DD-r2SCAN run on 4H-silicon carbide, boron-on-silicon substitution, Si(h) site, total magnetization 1 μ_B (q = 0) and 0 μ_B (q = -1) (remark: such barriers missed their lab check, and real ones can be far lower) finished: classical e⁻ capture barrier (CCD curve crossing, q_initial = 0) = 1.78 eV
HISS run on diamond-cubic germanium [No. 227], substitutional cobalt, μ_tot(q = -1) = 2 μB, μ_tot(q = -2) = 3 μB (remark: this level is far from its measurements; from an extrapolated curve; such barriers missed their lab check, and real ones can be far lower) finished: E_b,p (classical, CC diagram, q = -2 before capture) = 0.72 eV
r²SCAN run on wurtzite gallium(III) nitride, gallium self-interstitial, μ_tot(q = +2) = 1 μB, μ_tot(q = +1) = 0 μB (remark: one vibration describes it poorly; from an extrapolated curve; such barriers missed their lab check, and real ones can be far lower) finished: classical e⁻ capture barrier (CCD curve crossing, q_initial = +2) = 0.01 eV
HSE06 run on baddeleyite-type hafnia, mercury-on-hafnium substitution, μ_tot(q = +2) = 0 μB, μ_tot(q = +1) = 1 μB (remark: the host also self-traps holes; such barriers missed their lab check, and real ones can be far lower) finished: E_b,p (classical, CC diagram, q = +1 before capture) = 0.01 eV, Marcus barrier for hole capture in charge state +1 = 0.01 eV
DD-r2SCAN run on alpha-aluminum oxide [No. 167], iridium-on-aluminum substitution, μ_tot(q = +2) = 2 μB, μ_tot(q = +1) = 1 μB (remark: from an extrapolated curve; such barriers missed their lab check, and real ones can be far lower) finished: E_b,p (classical, CC diagram, q = +1 before capture) = 0.20 eV
HSE06 run on monoclinic zirconium dioxide [No. 14], rhenium-on-zirconium substitution, μ_tot(q = +3) = 0 μB, μ_tot(q = +2) = 1 μB (remark: from an extrapolated curve; such barriers missed their lab check, and real ones can be far lower) finished: classical e⁻ capture barrier (CCD curve crossing, q_initial = +3) = 2.26 eV
HISS run on InGaZnO4 (IGZO) [No. 10], tin-on-gallium substitution neighboring an interstitial hydrogen atom, ordered-cation model, N↑ − N↓ equivalent to 1 μB at q = +1 and 0 μB at q = 0, q = +1 not in its lowest-energy configuration but a metastable one (remark: one charge is never the lowest (negative U); the pair isn't bound at some charges; one vibration describes it poorly; such barriers missed their lab check, and real ones can be far lower) finished: classical e⁻ capture barrier (CCD curve crossing, q_initial = +1) = 0.01 eV, nonradiative electron capture barrier in the Marcus approximation, charge state +1 before capture = 0.05 eV, E_b,p (classical, CC diagram, q = 0 before capture) = 0.05 eV, Marcus barrier for hole capture in charge state 0 = 0.00 eV
HISS run on bixbyite In2O3 [Ia-3], Bi on In's site, on the In site with 6 O neighbours at a mean 2.19 Å, net spin 0 μB at charge +2 and 1 μB at charge +1, in a metastable form at charge +2 (remark: the host also self-traps holes; such barriers missed their lab check, and real ones can be far lower) finished: E_b,p (classical, CC diagram, q = +1 before capture) = 0.30 eV